Simulation summary

LDA predicts that the (010) surface plane of CdSe₄TeZn₄ (Imm2, no. 44) (4.1 Å film) has an ionization energy of 5.19 eV.
TASK predicts that the (010) surface of Ga5AlN3Sb3 (Cm) (5.6 Å film) has an ionization energy of 5.08 eV.
HSE06 gives a 2D sheet of AtFPb (P4/nmm, no. 129) (2 layers) an ionization energy of 6.50 eV.
r2SCAN+D4 predicts that the (100) surface plane of Cd₃S₅Zn₂ (C2, no. 5) (13.4 Å film) has an ionization energy of 6.24 eV.